Calculated properties

F-covered AlN(10-10) at a coverage of 6.5 F atoms/nm², starting from the clean surface, reaction 1/2 F2(g) → F(surface), periodic surface cell, 0.93 nm² in area
functional: HSE06//r2SCAN+rVV10
remark: not checked against measurements; a rebuilt layer, which a real surface needn't reach
interval-averaged reaction energy (coverage from 4.3/nm² to the current coverage): -5.32 eV

zincblende Si0.5Ge0.5 in F-43m, no. 216, Ag-for-Si substitution, chemically ordered alloy, defect charge -2, total spin 1/2, approximate point group C1
functional: hybrid DFT (HSE06)
total silver spin population: 0.15 electrons
total germanium spin population: 0.58 electrons
total silicon spin population: 0.26 electrons